Calculated properties

HSE06@PBE gives Va_O× (site 1 of 2) in mercurous sulfate (P2/c) (28-atom simulation cell) a calculated widest gap in the density of states around EF of 3.163 eV and a calculated electronic gap between occupied and empty levels of 3.163 eV.
LDA predicts that Va_Sr× in Sr₂FeCoO₆ (Fm3̄m) (40-atom simulation cell) (remark: doubtful) has a density of states within about 0.4 eV of the Fermi energy of 0.468 states/eV per atom and a total spin moment per cell of 22.65 μB.
LDA+SOC predicts that ordered GeSe₀.₅Te₀.₅ (P2₁/m) has a calculated direct gap Eg,dir of 0.265 eV.
SevenNet-l3i5 (machine-learned potential) gives Va_Sn× in ordered Sn₀.₁₂₅Ge₀.₆₂₅Si₀.₂₅ (P3m1) (32-atom supercell, elemental reference states) an energy of formation of 1.0 eV.
PBEsol gives Mg substituting for Ag (site 3 of 3) in Ag3Sb (Pmm2) (1 in 24) a lattice constant a of 3.231 Å, a b of 4.666 Å, a lattice parameter c of 5.028 Å, an average distance from the impurity site to the 12 nearest atoms of 3.006 Å and a relative change in volume per atom of 0.401 %.
PBE+D3(BJ) gives SnGeSe₂S₂ (C2) (remark: doubtful: it includes the strain energy of another functional's geometry) an energy relative to the composition-weighted average of SnGeS₄ and SnGeSe₄ in their I4̄ forms of 3.534 meV/atom.
PBE gives the hcp scandium (0001) surface (d_slab = 10.3 Å) a WF of 3.5 eV. When Sc (P63/mmc) is measured, the work function is 3.6 eV.
SCAN gives Zn_Al (next to 6 Al and 8 Ru) in Ru₂Al₃ (I4/mmm) (on 1 of 15 sublattice sites) (remark: doubtful: it includes the strain energy of another functional's geometry) an energy of substitution of 1.8 eV.